According to DFT (PBEsol), Fe2Pd6Au in Fmmm (spins alternating (110) planes) has a mean atomic volume of 14 A^3/atom.
At the DFT (PBEsol) level, ordered TiBr2.5Cl0.5 in Amm2 (lattice parameters set to Zr2Br5Cl values) shows an electronic density of states near the Fermi level (within about 0.2 eV) of 1.047 states/eV per atom, a spin polarisation near the Fermi level of 84.48 % and a highest spin moment of any atom of 0.529 μ_B.
At the DFT (r2SCAN) level, ZnSnPbSe3 in I4mm (remark: doubtful: the average over energy may be far from the value at the Fermi level itself, and can even change the other way) shows an electronic density of states near the Fermi level (within about 0.2 eV) of 0.091 states/eV per atom.
According to MACE-MPA-0 (machine-learned potential), SnGaFe in Pmmm (remark: not the ground state) has a mean atomic volume of 18 A^3/atom.
According to SevenNet-l3i5 (machine-learned potential), Cs2WBr4I2 in I4/mmm (remark: without LO-TO splitting) has a highest optical phonon frequency at Γ of 176 1/cm.
At the DFT (PBEsol) level, CsSbN2 in Fd-3m shows an E_onset (α = 10 μm⁻¹) of 1.993 eV, an optical reflectance for 589 nm light of 23.98 %, an index of refraction n for 193 nm light of 2.275, an extinction coefficient at 193 nm of 1.050 and a minimum optical phonon frequency ω_min at the Γ point (imaginary modes negative) of -239.7 1/cm.
At the SCAN level, AgCu7 in P-6m2 (at 3 GPa) shows an electronic density of states near the Fermi level (within about 0.2 eV) of 0.300 states/eV per atom.
According to DFT (r2SCAN), Hf5PbC3Ge3 in P3m1 has an electronic density of states near the Fermi level (within about 0.4 eV) of 0.498 states/eV per atom.